First-principles data

We ran r2SCAN + SOC on C10H8BiCl3N2 (P-1) and found that its magnitude of the valence-band spin splitting is 0.00 meV, its VB spin-splitting coefficient α is 0.00 eV Å, its conduction-band spin splitting Δc is 0.00 meV and its spin-splitting strength α in the conduction band is 0.00 eV Å. When lawsonite (CaAl2Si2O7(OH)2·H2O) (Pnma) is calculated with r2SCAN + SOC, the magnitude of the valence-band spin splitting is 0.00 meV, the VB spin-splitting coefficient α is 0.00 eV Å, the conduction-band spin splitting Δc is 0.00 meV and the spin-splitting strength α in the conduction band is 0.00 eV Å. When RbH3Te (Pnnm) is calculated with r2SCAN + SOC, the magnitude of the valence-band spin splitting is 0.00 meV, the VB spin-splitting coefficient α is 0.00 eV Å, the conduction-band spin splitting Δc is 0.00 meV and the spin-splitting strength α in the conduction band is 0.00 eV Å. When cubic RaPb3Br8 (Pm-3m) is calculated with r2SCAN + SOC, the magnitude of the valence-band spin splitting is 0.00 meV, the VB spin-splitting coefficient α is 0.00 eV Å, the conduction-band spin splitting Δc is 0.00 meV and the spin-splitting strength α in the conduction band is 0.00 eV Å. When orthorhombic KNa2GaO3 (Pnma) is calculated with r2SCAN + SOC, the magnitude of the valence-band spin splitting is 0.00 meV, the VB spin-splitting coefficient α is 0.00 eV Å, the conduction-band spin splitting Δc is 0.00 meV and the spin-splitting strength α in the conduction band is 0.00 eV Å. We ran r2SCAN + SOC on CdGaSbS (R3m) and found that its magnitude of the valence-band spin splitting is 0.00 meV, its conduction-band spin splitting Δc is 1 meV and its spin-splitting strength α in the conduction band is 0.21 eV Å. We ran r2SCAN + SOC on monoclinic Rb2TiF8 (C2/m) and found that its magnitude of the valence-band spin splitting is 0.00 meV, its VB spin-splitting coefficient α is 0.00 eV Å, its conduction-band spin splitting Δc is 0.00 meV and its spin-splitting strength α in the conduction band is 0.00 eV Å. When CsNF6 (R-3m) is calculated with r2SCAN + SOC, the magnitude of the valence-band spin splitting is 0.00 meV, the VB spin-splitting coefficient α is 0.00 eV Å, the conduction-band spin splitting Δc is 0.00 meV and the spin-splitting strength α in the conduction band is 0.00 eV Å. When tetragonal ordered Cs0.5Rb0.5I (P4/mmm) is calculated with r2SCAN + SOC, the magnitude of the valence-band spin splitting is 0.00 meV, the VB spin-splitting coefficient α is 0.00 eV Å, the conduction-band spin splitting Δc is 0.00 meV and the spin-splitting strength α in the conduction band is 0.00 eV Å. We ran r2SCAN + SOC on trigonal RbHgIrCl6 (P312) and found that its magnitude of the valence-band spin splitting is 150 meV, its conduction-band spin splitting Δc is 7 meV and its spin-splitting strength α in the conduction band is 0.15 eV Å. We ran r2SCAN + SOC on hexagonal InAlSe3 (P61) and found that its magnitude of the valence-band spin splitting is 34 meV and its conduction-band spin splitting Δc is 0.00 meV. We ran r2SCAN + SOC on rhombohedral LiGaGeO4 (R-3) and found that its magnitude of the valence-band spin splitting is 0.00 meV, its VB spin-splitting coefficient α is 0.00 eV Å, its conduction-band spin splitting Δc is 0.00 meV and its spin-splitting strength α in the conduction band is 0.00 eV Å. When Ba2SrPbS4 (Imma) is calculated with r2SCAN + SOC, the magnitude of the valence-band spin splitting is 0.00 meV, the VB spin-splitting coefficient α is 0.00 eV Å, the conduction-band spin splitting Δc is 0.00 meV and the spin-splitting strength α in the conduction band is 0.00 eV Å. When rhombohedral Li4FeH6 (R-3c) is calculated with r2SCAN + SOC, the magnitude of the valence-band spin splitting is 0.00 meV, the VB spin-splitting coefficient α is 0.00 eV Å, the conduction-band spin splitting Δc is 0.00 meV and the spin-splitting strength α in the conduction band is 0.00 eV Å. We ran r2SCAN + SOC on orthorhombic CsKSe (Pnma) and found that its magnitude of the valence-band spin splitting is 0.00 meV, its VB spin-splitting coefficient α is 0.00 eV Å, its conduction-band spin splitting Δc is 0.00 meV and its spin-splitting strength α in the conduction band is 0.00 eV Å. We ran r2SCAN + SOC on NaIrTl2H6 (P-3m1) and found that its magnitude of the valence-band spin splitting is 0.00 meV, its VB spin-splitting coefficient α is 0.00 eV Å, its conduction-band spin splitting Δc is 0.00 meV and its spin-splitting strength α in the conduction band is 0.00 eV Å. When monoclinic C6H4Cl3N (P21) is calculated with r2SCAN + SOC, the magnitude of the valence-band spin splitting is 0.00 meV and the conduction-band spin splitting Δc is 0.00 meV. When CsLi2Cl3 (Pbcn) is calculated with r2SCAN + SOC, the magnitude of the valence-band spin splitting is 0.00 meV, the VB spin-splitting coefficient α is 0.00 eV Å, the conduction-band spin splitting Δc is 0.00 meV and the spin-splitting strength α in the conduction band is 0.00 eV Å. We ran r2SCAN + SOC on Ba2UOsO8 (P-1) and found that its magnitude of the valence-band spin splitting is 0.00 meV, its VB spin-splitting coefficient α is 0.00 eV Å, its conduction-band spin splitting Δc is 0.00 meV and its spin-splitting strength α in the conduction band is 0.00 eV Å. When monoclinic Sr4SbPBr2 (P2/m) is calculated with r2SCAN + SOC, the magnitude of the valence-band spin splitting is 0.00 meV, the VB spin-splitting coefficient α is 0.00 eV Å, the conduction-band spin splitting Δc is 0.00 meV and the spin-splitting strength α in the conduction band is 0.00 eV Å. When triclinic Li2CaThCl8 (P-1) is calculated with r2SCAN + SOC, the magnitude of the valence-band spin splitting is 0.00 meV, the VB spin-splitting coefficient α is 0.00 eV Å, the conduction-band spin splitting Δc is 0.00 meV and the spin-splitting strength α in the conduction band is 0.00 eV Å. We ran r2SCAN + SOC on Na2SrThO4 (P2/m) and found that its magnitude of the valence-band spin splitting is 0.00 meV, its VB spin-splitting coefficient α is 0.00 eV Å, its conduction-band spin splitting Δc is 0.00 meV and its spin-splitting strength α in the conduction band is 0.00 eV Å. When monoclinic K6AuCl5 (C2/m) is calculated with r2SCAN + SOC, the magnitude of the valence-band spin splitting is 0.00 meV, the VB spin-splitting coefficient α is 0.00 eV Å, the conduction-band spin splitting Δc is 0.00 meV and the spin-splitting strength α in the conduction band is 0.00 eV Å. When tetragonal Na2BaPbO4 (I-42m) is calculated with r2SCAN + SOC, the magnitude of the valence-band spin splitting is 28 meV, the VB spin-splitting coefficient α is 0.13 eV Å and the conduction-band spin splitting Δc is 0.00 meV. We ran r2SCAN + SOC on Ba3P2 (Ia-3) and found that its magnitude of the valence-band spin splitting is 0.00 meV, its VB spin-splitting coefficient α is 0.00 eV Å, its conduction-band spin splitting Δc is 0.00 meV and its spin-splitting strength α in the conduction band is 0.00 eV Å. We ran r2SCAN + SOC on monoclinic Li3FeH7 (Cm) and found that its magnitude of the valence-band spin splitting is 0.00 meV, its conduction-band spin splitting Δc is 0.00 meV and its spin-splitting strength α in the conduction band is 0.05 eV Å. We ran r2SCAN + SOC on monoclinic C12H11ClO (Cc) and found that its magnitude of the valence-band spin splitting is 0.00 meV and its conduction-band spin splitting Δc is 0.00 meV. We ran r2SCAN + SOC on monoclinic C11H17NO2 (P21) and found that its magnitude of the valence-band spin splitting is 0.00 meV and its conduction-band spin splitting Δc is 0.00 meV. We ran r2SCAN + SOC on SrPdBr4 (I-4m2) and found that its magnitude of the valence-band spin splitting is 5 meV, its VB spin-splitting coefficient α is 0.06 eV Å and its conduction-band spin splitting Δc is 1 meV. We ran r2SCAN + SOC on orthorhombic Sr2Ga2S5 (Pbca) and found that its magnitude of the valence-band spin splitting is 0.00 meV, its VB spin-splitting coefficient α is 0.00 eV Å, its conduction-band spin splitting Δc is 0.00 meV and its spin-splitting strength α in the conduction band is 0.00 eV Å. We ran r2SCAN + SOC on trigonal Na4Ti5O12 (P-3) and found that its magnitude of the valence-band spin splitting is 0.00 meV, its VB spin-splitting coefficient α is 0.00 eV Å, its conduction-band spin splitting Δc is 0.00 meV and its spin-splitting strength α in the conduction band is 0.00 eV Å. When monoclinic Na2LiInF6 (P21/c) is calculated with r2SCAN + SOC, the magnitude of the valence-band spin splitting is 0.00 meV, the VB spin-splitting coefficient α is 0.00 eV Å, the conduction-band spin splitting Δc is 0.00 meV and the spin-splitting strength α in the conduction band is 0.00 eV Å.